DFT results

According to r2SCAN + SOC, holes in SiO2 in C2221 has a 600 K Seebeck coefficient when doped to 1e+18 carriers per cubic centimeter of 773 uV/K, a 600 K Seebeck coefficient when doped to 1e+19 carriers per cubic centimeter of 575 uV/K, a 600 K Seebeck coefficient when doped to 1e+20 carriers per cubic centimeter of 377 uV/K and a 600 K Seebeck coefficient when doped to 1e+21 carriers per cubic centimeter of 186 uV/K.